At the isotropic Eliashberg theory in PBEsol, with spin-orbit coupling level, AuPb3 (space group I-42m) shows an isotropic Eliashberg Tc with SOC of 3.8 K.